DFT results

crystal  symmetry  system  theory  remark  result
parallel bilayer GaSe with AbbA BccB stacking  -  out-of-plane pressure of 1 GPa, stacking labeled bottom to top, anions in uppercase  HSE06 on r2SCAN+rVV10 geometries  not checked against measurements  calculated bandgap energy 2.38 eV
aqueous cleavage of the Si-O bond of Si(OH)3-OAs(OH)2 (a cluster model of arsenic-doped oxide) by HF with H3PO4  -  with 3 extra water molecules treated explicitly, 1 mol L⁻¹ preassembled etchant, via an associative pathway  B3LYP-D4/C-PCM  this method missed its lab check  free energy difference at 25 °C between the two points that fix the ωB97M-V barrier (upper minus lower) 40.3 kJ mol⁻¹
titanium nitride  Fm-3m, cubic  Cd-for-Ti substitution  optB86b-vdW on r2SCAN geometries  not checked against measurements  defect formation energy of dissolved Cd, chemical potentials fixed by bulk Cd and bulk Ti 6.26 eV
reaction Rh(acac)(cod)* → Rh(acac)* + cod* on Rh(211) precovered with 1.1 acac per nm²  -  1.78 nm² cell, acac: acetylacetonate, cod: 1,5-cyclooctadiene  RPBE//rev-vdW-DF2  the barrier may be far too high, as the path may not begin at the reactant's lowest pose; close to its periodic image, so may depend on the cell's size; DFT didn't follow the whole path; the reactant is unbound in this method, so this means little  intrinsic activation energy of the surface step, from the adsorbed reactant 0.96 eV
TiC/Zn0.67Mg0.33O/TiC stack in short circuit ((0001)-oriented wurtzite film, C-terminated (111) electrodes)  -  8 cation planes, zigzag-chain ordering, coherently strained B1 TiC, single domain, planes numbered from the P-tail interface  r2SCAN+rVV10  not checked against measurements; the electrode is strained by up to 6.1%; an electrode reconstructed; an interface reacted  out-of-plane polar off-centering of cations relative to anions in cation plane 7 0.62 angstrom; out-of-plane polar off-centering of cations relative to anions in cation plane 8 -1.13 angstrom
the aqueous oxidation of the Si-H bond of Si(SiH3)(CH3)(OH)-H (a cluster model of silicon with carbon) by peracetic acid  -  3 further explicit waters, etchant at 1 mol/L, multistep oxidation  ωB97M-V/SMD//B3LYP-D4  this method missed its lab check  electronic energy of INT1 (adduct) relative to the isolated reactants 25.1 kJ mol⁻¹; electronic energy of the second transition state (2 hydrogen transfers) with respect to the isolated reactants 26.1 kJ mol⁻¹; E_elec rel. to isolated reactants (2nd intermediate, adduct) -10.6 kJ mol⁻¹; electronic energy of the third transition state relative to the separated reactants (H-O forms, Si-H breaks, O-O breaks and H transfer) 48.3 kJ/mol
gallium phosphide  F-43m, cubic  In_Ga at the Ga core of the perfect 60° dislocation, Burgers vector 1/2⟨110⟩, line along ⟨110⟩, glide plane (111), core structure: glide set, with a 5/7 ring and a single period, one defect per 15.4 Å of line  r²SCAN  -  d_NN(In) at the dislocation core, q = 0 2.53 angstrom; q_Löwdin(In) at the dislocation core, defect charge q = 0 0.33 e; separation between the most favourable binding site and the centre of the dislocation core in charge state 0 3.4 angstrom; ΔV/V (Voronoi) of its most favorable site in the clean core (q = 0) 10.5 %
a-SiO2 (4.1 OH/nm²)  -  band of the O-H stretch of OH bonded to Hf (the higher in wavenumber of 2 such; one mode per cell) at the reacting site after the step O-H* + O-Hf(OH)3* → (O)2Hf(OH)2* + H2O (earlier: HfCl4 binds at O-H and loses Cl as HCl, then H2O replaces the grafted group's Cl with OH, releasing HCl (three times)), cell area 1.5 nm²  GGA-PBEsol  such values missed their lab check in r2SCAN+rVV10; one small patch, and a learned potential made the glass; the product may have lower forms  ν̃_harm 3828 cm^-1